With r2SCAN, we obtain for RbNpO3 (Pm-3m) a calculated bandgap of 0.77 eV.

Calculations on Ca2O4Tc (No. 55) with r2SCAN yield an E_f of -2.63 eV/atom.

With r2SCAN, we obtain for Br4KPbRb (No. 74) an E_f of -1.57 eV/atom.

Calculations on La3SbSe6 (No. 6) with r2SCAN+D4 yield a net magnetization of 0.00 μB per atom.

Calculations on Lu2Mo3O12 (No. 81) with r2SCAN+D4 yield an E_f of -2.65 eV/atom.

With r2SCAN+U, we obtain for CrLi2O4Sr (No. 121) a volumetric mass density of 3.85 g/cc and an energy relative to competing phases of -5 meV per atom.

Calculations on Ba2Cr2CsF11 (No. 139) with r2SCAN yield an E_f of -3.58 eV/atom.

With PBE, we obtain for CMo2NdSi (No. 63) a volumetric mass density of 7.38 g/cc, an energy relative to competing phases of 10 meV per atom and an electronic density of states at the Fermi level N(E_F) of 0.50 per eV per atom.

Calculations on Cs2SnO3 (Cmcm) with HSE06 yield a calculated bandgap of 4.19 eV.

Calculations on AlGaTe4Zn (No. 82) with r2SCAN+rVV10 yield a mean atomic volume of 30.1 Å3/atom.

Calculations on CsHg (No. 2) with PBE yield a mean atomic volume of 52.7 Å3/atom.

Calculations on Co2NbPt (No. 119) with r2SCAN+rVV10 yield a net magnetization of 0.56 μB per atom.

Calculations on Br2FeRbS (No. 63) with r2SCAN+rVV10 yield a net magnetization of 0.00 μB per atom.

Calculations on Ga4LiTi3 (No. 115) with r2SCAN yield a volumetric mass density of 5.66 g/cc, an energy relative to competing phases of 155 meV per atom, an E_coh of 3.71 eV/atom and an electronic density of states at the Fermi level N(E_F) of 0.37 per eV per atom.

With r2SCAN+U, we obtain for low-temperature 4H-MnO3Sr a net magnetization of 0.00 μB per atom.

Calculations on perovskite H3LiNi with derived from r2SCAN and from the RPA on formation and cohesion (on PBE's orbitals) yield a formation-energy correction from the random phase approximation of 0.12 eV/atom.

With r2SCAN+U+rVV10, we obtain for Sr3CrO5 (Pmmm) an E_f of -2.86 eV/atom.

Calculations on Ge2LiMnTh (No. 131) with r2SCAN yield a volumetric mass density of 7.74 g/cc, an E_coh of 4.31 eV/atom and an electronic density of states at the Fermi level N(E_F) of 0.256 per eV per atom.

Calculations on CoI6Th (No. 148) with r2SCAN+U+rVV10 yield a net magnetization of 0.00 μB per atom.

Calculations on KFeSb2 (Pmma) with r2SCAN+rVV10 yield a net magnetization of 0.00 μB per atom.

Calculations on KORb (No. 166) with DD-r2SCANH with spin-orbit coupling yield a calculated bandgap of 4.30 eV.

With r2SCAN, we obtain for AuNaO (No. 139) a net magnetization of 0.00 μB per atom.

Calculations on CuNi(TeO3)2 (P21/m) with HSE06 yield a mean atomic volume of 12.0 Å3/atom.

With r2SCAN, we obtain for MnNi3Al2 (P-3m1) a modulus of elasticity in shear of 69 GPa and a Young's modulus E of 183 GPa.

With r2SCAN, we obtain for CuFeGe2Nd (No. 119) a mean atomic volume of 17.6 Å3/atom.

Calculations on Li7Lu8AuO16 (Pm) with HSE06 yield a calculated bandgap of 4.80 eV.

Calculations on AlBaGeH (No. 156) with r2SCAN yield a net magnetization of 0.00 μB per atom.

Calculations on LiLuW2O8 (P2/c) with DD-r2SCANH with spin-orbit coupling yield an E_g^dir − E_g (DD-r2SCANH) of 0.09 eV.

Calculations on F3O3Tl3W (No. 7) with r2SCAN+rVV10 yield a compression modulus of 42 GPa.

With r2SCAN, we obtain for NaInF4 (I41/amd) (metal: Li, role: cathode) an average voltage vs. Li down to 1.5 V of 2.53 V, a Li storage capacity down to 1.5 V of 376 mAh/g and a volume change on Li uptake down to 1.5 V of 37 %.

With r2SCAN, we obtain for AlCu4F15K4 (No. 83) an E_f of -2.61 eV/atom.

Calculations on LiMnSe2 (No. 156) with r2SCAN yield a largest atomic magnetic moment of 3.91 Bohr magnetons, a magnetisation μ_0M of 0.49 T and a magnitude of the spin polarisation P at the Fermi energy of 100 %.